According to r2SCAN meta-GGA, SiC (space group Pmma) (at 8 GPa) has a calculated energy gap of 0.00 eV. As measured, SiC (3C) at ambient pressure has a band gap of 2.3 eV (indirect; same value listed for 0 K and room temperature).

At the MACE-MPA-0 (machine-learned potential) level, Na4RuIrO6 (space group C2) shows a frequency of the lowest Γ-point optical mode (negative values denote imaginary frequencies) of 101.6 cm⁻¹.

According to DFT (PBEsol), KCoNiIn9 (space group P-6m2) (+2.4% biaxial strain in the (10-10) plane, other dimensions held) has a mean nearest-neighbour distance of 2.802 Å, a minimum distance from In to its nearest neighbors of 2.518 Å and a maximum distance from In to its first-shell neighbors of 3.270 Å.

At the r2SCAN meta-GGA level, ordered Sc0.75Al0.25N (space group R-3m) shows a Voigt–Reuss–Hill shear modulus of 159.0 GPa, a VRH Young's modulus of 385.8 GPa, an elastic tensor component C11 of 450.1 GPa, an elastic tensor component C12 of 125.8 GPa and an elastic tensor component C13 of 93.15 GPa.